{"compound": "Li2ZnSiO4", "space_group": "Pmn21", "method": "r2SCAN", "quadrupole coupling size (Zn) [MHz]": 6.81, "highest NQR line (Zn) [MHz]": 1.80, "field gradient Vzz (Si) [×10²¹ V/m²]": 0.27, "field gradient's asymmetry (Si)": 0.07}
{"compound": "C22H34Cu2I2O4S4", "space_group": "C2/m", "method": "r²SCAN+rVV10", "quadrupole coupling size (O) [MHz]": 11.8, "highest NQR line (O) [MHz]": 3.16, "field gradient Vzz (S) [×10²¹ V/m²]": -21.6, "field gradient's asymmetry (S)": 0.66, "quadrupole coupling size (S) [MHz]": 36.3, "highest NQR line (S) [MHz]": 19.4}
{"compound": "SrCu5As2", "space_group": "Immm", "method": "r2SCAN", "quadrupole coupling size (As) [MHz]": 8.62, "highest NQR line (As) [MHz]": 4.34}
{"compound": "CuMgMn3O8", "space_group": "Cm", "method": "r²SCAN+U", "quadrupole coupling size (Mg) [MHz]": 1.96, "highest NQR line (Mg) [MHz]": 0.582}
{"compound": "Li2VO2F", "space_group": "C2/m", "method": "r²SCAN+U", "quadrupole coupling size (V) [MHz]": 7.78, "highest NQR line (V) [MHz]": 1.55, "field gradient Vzz (O) [×10²¹ V/m²]": 0.83, "field gradient's asymmetry (O)": 0.96, "quadrupole coupling size (O) [MHz]": 0.513, "highest NQR line (O) [MHz]": 0.137}
{"compound": "CaTi2TeO8", "space_group": "C2/m", "method": "r2SCAN", "quadrupole coupling size (Ti) [MHz]": 33.1, "highest NQR line (Ti) [MHz]": 7.04, "field gradient Vzz (Te) [×10²¹ V/m²]": -5.63, "field gradient's asymmetry (Te)": 0.62}
{"compound": "LaRuPdSi2", "space_group": "I-4m2", "method": "r2SCAN", "quadrupole coupling size (Ru) [MHz]": 58.0, "highest NQR line (Ru) [MHz]": 17.4, "field gradient Vzz (Si) [×10²¹ V/m²]": -2.29, "field gradient's asymmetry (Si)": 0.77}
{"compound": "Ca2Cu2Sn3", "space_group": "C2/m", "method": "r2SCAN", "quadrupole coupling size (Cu) [MHz]": 5.81, "highest NQR line (Cu) [MHz]": 2.91}